Calculated properties

Pd5Zn6 (space group C2/m) by r2SCAN -> formation energy -0.5 eV atom⁻¹
LuBiO3 (space group Pnma) by HSE06 -> calculated smallest direct gap 4.005 eV
NaCdAs (space group Pnma), (010) facet, 8.9 Å film by r2SCAN+rVV10 -> calculated VBM–CBM gap 0.4 eV
ordered Ge0.1875Si0.8125 (space group Pmm2), neutral silicon-on-germanium antisite (site 3 of 3), 32-atom cell by B3PW91 -> calculated widest DOS gap near the Fermi level E_F 1.461 eV, calculated energy gap between occupied and unoccupied states 1.461 eV
BeZn2Te3, (100)-cut slab, about 8 Å thick ({110} on the underlying cubic axes), with Se for the outermost Te by TASK -> calculated VBM–CBM gap 3.0 eV
Zr6B2CS3 (space group C2/m), (100) surface, 7.5 Å film by PBEsol -> surface energy 1.3 J m-2
Pt2Ge (space group P31m), ruthenium substituting for platinum (11-fold site), 1 in 18 by optB88-vdW -> electronic DOS in a window of about ±0.4 eV centered on the Fermi energy 0.338 states/eV per atom
ordered InSe0.75S0.25 (space group Pm) by r2SCAN+rVV10 -> calculated VBM–CBM gap 1.0 eV